formula, space group, system, experiment, functional, remark, result
Cu2Pt3Co2, "R3m, rhombohedral", -, -, GGA-PBEsol, doubtful, lattice constant a 2.662 Å; lattice constant c 44.31 Å; density 15.20 g/cm³; mean distance to the nearest neighbour 2.550 Å
Ba2OHI, "C2/m, monoclinic", -, -, r²SCAN, -, lattice constant a 14.26 Å; lattice constant b 4.359 Å; lattice constant c 10.69 Å; density 4.832 g/cm³; mean distance to the nearest neighbour 2.777 Å
ordered W1.5Mo0.5Si, "Fmm2, orthorhombic", uniaxially strained by -1% along [100], -, r²SCAN, -, lattice constant a 4.854 Å; lattice constant b 8.429 Å; lattice constant c 8.436 Å; density 13.54 g/cm³; mean distance to the nearest neighbour 2.509 Å; shortest distance from W to its first shell of neighbours 2.550 Å
bixbyite La2O3, -, -, "a = 11.38 Å (bixbyite type), density = 5.898 g/cm³ (cubic)", r²SCAN, -, lattice constant a 11.37 Å; density 5.896 g/cm³; mean distance to the nearest neighbour 2.418 Å
Ta7Co6, R-3m, -, -, r²SCAN, -, lattice constant a 4.935 Å; lattice constant c 26.04 Å; density 14.70 g/cm³; mean distance to the nearest neighbour 2.540 Å; shortest distance from Co to its first shell of neighbours 2.410 Å; longest distance from Co to its first shell of neighbours 3.007 Å
Mn2N, P-31m, spins parallel, Mn2N (phase not stated): density = 6.51 g/cm³ (X-ray), GGA-PBEsol, -, lattice constant a 4.708 Å; lattice constant c 4.332 Å; density 7.422 g/cm³; mean distance to the nearest neighbour 1.908 Å
ordered CrS1.5Se0.5, "P3m1, trigonal", +1% biaxial strain parallel to (0001), -, r2SCAN+D3(BJ), -, lattice constant a 3.104 Å; lattice constant c 12.28 Å; density 4.522 g/cm³; mean distance to the nearest neighbour 2.310 Å; shortest distance from Cr to its first shell of neighbours 2.283 Å; longest distance from Cr to its first shell of neighbours 2.401 Å
C6H10Cl4N4Pd, "P-1, triclinic", pressure: 1.5 GPa, -, HSE06+D3, -, lattice constant a 6.764 Å; lattice constant b 6.988 Å; lattice constant c 7.030 Å; density 2.211 g/cm³; mean distance to the nearest neighbour 1.269 Å; mean distance from the Pd site to its 4 nearest neighbours 2.294 Å